Calculated properties

Task: estimate the r2SCAN-D4//PBE0-D3(BJ) result for the gas-phase reaction CH3CHCHN(CH3)CH3 → CH3CHCHNCH3 + CH3.
Answer: molar enthalpy of reaction at 298 K 236.6 kJ mol⁻¹

Task: estimate the PBE0-D3(BJ)//ωB97X-D3(BJ) result for the gas-phase ligand exchange ZrF4 + AlCl3 → ZrClF3 + AlCl2F (remark: not checked against measurements).
Answer: enthalpy change from reactants to products at 298 K 0.4 kJ mol⁻¹

Task: estimate the rev-vdW-DF2//PBE0-D3(BJ) result for the gas-phase reaction CH3CHCCCH2 → CH2CCCH + CH3 (remark: not checked against measurements).
Answer: molar enthalpy of reaction at 298 K 348.4 kJ mol⁻¹

Q: What does ωB97M(2)//PBE0-D3(BJ) give for the gas-phase reaction RhO2 → Rh + O2 (remark: not checked against measurements; spin-orbit coupling is treated only roughly; a ground state's spin is unsure)?
A: The molar enthalpy of reaction at 298 K is 397.4 kJ mol⁻¹.

Q: What does ωB97M-V//PBE0-D3(BJ) in PySCF give for the gas-phase reaction SiBr2I2 → SiBr2I + I?
A: The molar enthalpy of reaction at 298 K is 274.1 kJ mol⁻¹.

Q: What does r2SCAN-D4//ωB97X-D3(BJ) give for the gas-phase abstraction pathway from Ga(CH3)3 + Cl to Ga(CH2)(CH3)2 + HCl?
A: The enthalpy change from reactants to products at 298 K is -30.4 kJ mol⁻¹.

Q: What does optB88-vdW//PBE0-D3(BJ) give for the gas-phase reaction Hf(CH3)2Cp2 → Hf(cyclo[CCHCHCHCH])(CH3)Cp + CH4 (remark: not checked against measurements)?
A: The molar enthalpy of reaction at 298 K is 211.7 kJ mol⁻¹.

Q: What does PW6B95-D3(BJ)//ωB97X-D3(BJ) give for the gas-phase abstraction pathway from MoO2I2 + H to MoO2I + HI (remark: the same calculation in ωB97M-V missed its lab check on transition metals' reaction enthalpies)?
A: The enthalpy change from reactants to products at 298 K is -13.9 kJ mol⁻¹.

Q: What does r2SCAN-D4//ωB97X-D3(BJ) give for the gas-phase ligand exchange NbH3Cp2 + SiH3N(CH3)2 → NbH2(N(CH3)2)Cp2 + SiH4 (remark: not checked against measurements)?
A: The enthalpy change from reactants to products at 298 K is 68.4 kJ mol⁻¹.

Task: estimate the ωB97M-V//ωB97X-D3(BJ) result for the gas-phase ligand exchange CoCl2 + AlH3 → CoHCl + AlH2Cl (remark: not checked against measurements).
Answer: enthalpy change from reactants to products at 298 K -7.1 kJ mol⁻¹, Gibbs free energy of reaction at 100 °C and 1 bar -14.7 kJ mol⁻¹, Gibbs free energy of reaction at 200 °C and 1 bar -17.4 kJ mol⁻¹, Gibbs free energy of reaction at 300 °C and 1 bar -20.3 kJ mol⁻¹ and Gibbs free energy of reaction at 400 °C and 1 bar -23.3 kJ mol⁻¹

Task: estimate the PW6B95-D3(BJ)//ωB97X-D3(BJ) result for the insertion SiH2Cl2(g) + SiCl2(g) → SiHCl2SiHCl2(g).
Answer: enthalpy change from reactants to products at 298 K -131.0 kJ mol⁻¹

Q: What does ωB97M-V//ωB97X-D3(BJ) give for the gas-phase proton-transfer reaction RuOF4 + N2H4 → RuO(NH2NH)F3 + HF (remark: this method missed its lab check on transition metals' reaction enthalpies)?
A: The enthalpy change from reactants to products at 298 K is -124.8 kJ mol⁻¹, the Gibbs free energy of reaction at 100 °C and 1 bar is -120.2 kJ mol⁻¹, the Gibbs free energy of reaction at 200 °C and 1 bar is -119.2 kJ mol⁻¹, the Gibbs free energy of reaction at 300 °C and 1 bar is -118.5 kJ mol⁻¹ and the Gibbs free energy of reaction at 400 °C and 1 bar is -118.0 kJ mol⁻¹.

Task: estimate the ωB97M-V//ωB97X-D3(BJ) result for the gas-phase proton-transfer reaction GaF3 + HI → GaF2I + HF.
Answer: enthalpy change from reactants to products at 298 K -48.2 kJ mol⁻¹, Gibbs free energy of reaction at 100 °C and 1 bar -50.4 kJ mol⁻¹, Gibbs free energy of reaction at 200 °C and 1 bar -51.0 kJ mol⁻¹, Gibbs free energy of reaction at 300 °C and 1 bar -51.5 kJ mol⁻¹ and Gibbs free energy of reaction at 400 °C and 1 bar -52.0 kJ mol⁻¹

Q: What does r2SCAN-D4//ωB97X-D3(BJ) give for the gas-phase oxidative addition of HCl to Ir(CH2CHCH2)(CO)3 to form IrH(CH2CHCH2)Cl(CO)3 (remark: the same calculation in ωB97M-V missed its lab check on transition metals' reaction enthalpies; the path may end in a higher isomer of the product)?
A: The enthalpy change from reactants to products at 298 K is -18.2 kJ mol⁻¹.

Task: estimate the CCSD(T)//PBE0-D3(BJ) result for the gas-phase reaction Al(OMe)3 + H2S → Al(OMe)2(SH) + MeOH (remark: not checked against measurements).
Answer: reaction enthalpy change, ΔH_rxn (298 K) 24.1 kJ mol⁻¹

Task: estimate the PBE0-D3(BJ) result for the gas-phase reaction PBr3 + H2O → PBr2(OH) + HBr (remark: not checked against measurements).
Answer: reaction enthalpy change, ΔH_rxn (298 K) -8.1 kJ mol⁻¹ and reaction entropy at a temperature of 298 K and a pressure of 1 bar 2 J/(mol K)

Q: What does CCSD(T)//ωB97X-D3(BJ) give for the homogeneous gas-phase silylation step HfCl4 + SiH2Cl2 → Hf(SiHCl2)Cl3 + HCl (remark: not checked against measurements)?
A: The enthalpy change from reactants to products at 298 K is 195.9 kJ mol⁻¹.

Task: estimate the ωB97M-V//PBE0-D3(BJ) result for the gas-phase reaction ZrCl4 + H2O → ZrCl3(OH) + HCl (remark: not checked against measurements).
Answer: reaction enthalpy change, ΔH_rxn (298 K) 8.6 kJ mol⁻¹, Gibbs energy change on reaction at 298 K and 1 bar 4 kJ mol⁻¹, Gibbs energy change on reaction at 500 K and 1 bar -1 kJ mol⁻¹ and Gibbs energy change on reaction at 700 K and 1 bar -6 kJ mol⁻¹

Task: estimate the CCSD(T)//ωB97X-D3(BJ) result for the homogeneous gas reaction in which Ta(CH3)3Cl2 and BH3 swap ligands to yield TaH(CH3)2Cl2 and BH2CH3 (remark: not checked against measurements).
Answer: enthalpy change from reactants to products at 298 K -12.7 kJ mol⁻¹

Task: estimate the ωB97M(2)//PBE0-D3(BJ) result for the gas-phase reaction Hf(N(CH3)2)3Cp → Hf(N(CH3)2)2(CH3N)Cp + CH3 (remark: not checked against measurements).
Answer: molar enthalpy of reaction at 298 K 345.8 kJ mol⁻¹

Task: estimate the r2SCAN-D4//ωB97X-D3(BJ) result for the homogeneous gas-phase silylation step Ta(CH3)3Cl2 + Si2H6 → Ta(SiH3)(CH3)3Cl + SiH3Cl (remark: not checked against measurements).
Answer: enthalpy change from reactants to products at 298 K 99.0 kJ mol⁻¹

Task: estimate the RPBE//PBE0-D3(BJ) result for the gas-phase reaction Mo((CH3)3CN)2Cl2 → Mo(CH3C(CH3)N)((CH3)3CN)Cl2 + CH3 (remark: not checked against measurements).
Answer: molar enthalpy of reaction at 298 K 208.9 kJ mol⁻¹

Task: estimate the rev-vdW-DF2//PBE0-D3(BJ) result for the gas-phase reaction Al(hfac)(CH3)2 → Al(CH3)2 + hfac (hfac: hexafluoroacetylacetonate) (remark: not checked against measurements).
Answer: molar enthalpy of reaction at 298 K 561.0 kJ mol⁻¹

Task: estimate the CCSD(T)//PBE0-D3(BJ) result for the gas-phase reaction CH2C(NH2)NH2 → CH2C(NH)NH2 + H.
Answer: molar enthalpy of reaction at 298 K 358.7 kJ mol⁻¹

Q: What does r2SCAN+rVV10//PBE0-D3(BJ) give for the gas-phase reaction CH2CHNH2 → CH2CNH + H2 (remark: not checked against measurements)?
A: The molar enthalpy of reaction at 298 K is 126.2 kJ mol⁻¹.

Task: estimate the r2SCAN-D4//ωB97X-D3(BJ) result for the gas-phase protolysis Ti(N(CH3)2)4 + HCl → Ti(N(CH3)2)3Cl + HN(CH3)2 (remark: the same calculation in ωB97M-V missed its lab check on transition metals' reaction enthalpies).
Answer: enthalpy change from reactants to products at 298 K -110.9 kJ mol⁻¹

Q: What does PBE0-D3(BJ)//ωB97X-D3(BJ) give for the gas-phase abstraction pathway from Si2H6 + H to SiH3SiH2 + H2?
A: The enthalpy change from reactants to products at 298 K is -60.7 kJ mol⁻¹.

Task: estimate the r2SCAN-D4//PBE0-D3(BJ) result for the gas-phase reaction Rh(EtCp)(CO)2 + H2 → RhH(CO)2 + EtCpH (remark: not checked against measurements).
Answer: reaction enthalpy change, ΔH_rxn (298 K) 185.4 kJ mol⁻¹

Q: What does r2SCAN-D4//ωB97X-D3(BJ) give for the gas-phase abstraction Ni(EtCp)2 + H → Ni(cyclo[C(CHCH3)CHCHCHCH])(EtCp) + H2 (remark: the same calculation in ωB97M-V missed its lab check on transition metals' reaction enthalpies)?
A: The enthalpy change from reactants to products at 298 K is -111.4 kJ mol⁻¹.

Q: What does ωB97M-V//PBE0-D3(BJ) give for the gas-phase reaction AlH2(EtCp) → AlH2(cyclo[C(CH2)CHCHCHCH]) + CH3 (remark: not checked against measurements)?
A: The molar enthalpy of reaction at 298 K is 325.5 kJ mol⁻¹.

Task: estimate the PBE0-D3(BJ) result for the gas-phase reaction SnBr4 + H2O → SnBr3(OH) + HBr (remark: not checked against measurements).
Answer: reaction enthalpy change, ΔH_rxn (298 K) 77.9 kJ mol⁻¹ and reaction entropy at a temperature of 298 K and a pressure of 1 bar 33 J/(mol K)

Q: What does PBE0-D3(BJ) give for the gas-phase reaction Bi(OtBu)3 + H2O → Bi(OH)(OtBu)2 + tBuOH (remark: not checked against measurements)?
A: The reaction enthalpy change, ΔH_rxn (298 K) is 1.4 kJ mol⁻¹ and the reaction entropy at a temperature of 298 K and a pressure of 1 bar is 37 J/(mol K).